Task: estimate the DFT-r2SCAN result for La3NiIn (C2/m).
Answer: density of states at the Fermi energy 0.74 per eV per atom

Task: estimate the r²SCAN+rVV10 result for FrNa₂P (Pmmn, orthorhombic).
Answer: energy separation between the two highest valence bands 0.00 eV

Task: estimate the r²SCAN+rVV10 result for Na4CdP2 (R-3m).
Answer: V_zz at the Cd nucleus -34.2 ×10²¹ V/m², quadrupole asymmetry parameter for cadmium 0.00, V_zz at the P nucleus 4.62 ×10²¹ V/m² and quadrupole asymmetry parameter for phosphorus 0.00

Task: estimate the DFT-r2SCAN result for LaAuZn₂ (Cmcm, orthorhombic).
Answer: 3d-projected electron count per Zn site in the occupied bands 10 and Zn 3d-band center vs. E_F (occupied states) -7.42 eV

Q: What does DFT-r2SCAN give for ScTi₅Ga₆ (C2/m, monoclinic)?
A: The volume magnetization μ_0M is 0.13 T and the Fermi-level spin polarization is -1 %.

Task: estimate the DFT-r2SCAN result for HfNi₂ZnSb₂ (I4̄2d, tetragonal).
Answer: fraction of incident sunlight absorbed by an opaque specimen 52 %, light transmittance τ_v of a 10 nm layer 21 %, energy width ΔE of the hyperbolic window 0.00 eV and ⟨ε_2^inter⟩ (800–2500 nm) 12

Q: What does DFT-r2SCAN give for ScPt4Al3 (R-3m)?
A: The spectral reflectance R(λ) at 450 nm is 50 %, the spectral reflectance R(λ) at 550 nm is 61 %, the spectral reflectance R(λ) at 633 nm is 67 % and the spectral reflectance R(λ) at 650 nm is 68 %.

Q: What does r²SCAN+U give for MgSc2VO6 (P1)?
A: The convex hull distance ΔE_hull is 49 meV/atom and the ρ is 4.03 g/cm^3.

Task: estimate the DFT-r2SCAN result for Mg₃Au₄Al₇ (C2/m, monoclinic).
Answer: bulk modulus B_0 95 GPa

Q: What does DFT-r2SCAN give for FrNb(PO4)2 (C2/m)?
A: The heat of formation is -2.60 eV per atom.

Q: What does DFT-r2SCAN give for Ca₂Mg₃Ag₄ (Cmce, orthorhombic)?
A: The 4d-projected electron count per Ag site in the occupied bands is 9.9 and the Ag 4d-band center vs. E_F (occupied states) is -5.18 eV.

Task: estimate the DFT-r2SCAN result for La₂Pt₄B (P2₁/m, monoclinic).
Answer: 2p-projected electron count per B site in the occupied bands 2.4 and B 2p-band center vs. E_F (occupied states) -4.52 eV